Simulation summary

clean nickel (111) surface, ordered monolayer of the thiol C11H24S (R-SH → RS* + ½ H2, R = undecyl), 2-molecule cell, 5.5 molecules/nm² by optB88-vdW on rev-vdW-DF2 geometries (remark: not checked against measurements; uncertain by about 0.2 μB) => Δμ$_{spin}$ of the ferromagnetic slab (coated − uncoated) -0.3 μB per molecule